Simulation summary

Sn$_2$In$_3$Ag$_3$Cu$_4$ (#8)
functional: DFT-PBEsol
electronic density of states near the Fermi level (within about 0.4 eV): 0.357 states/eV per atom

Ag5F6 (C2/m), neutral Ag vacancy (site 2 of 3), 33-atom cell, Ag-rich
functional: DFT-PBEsol
formation enthalpy: 0.18 eV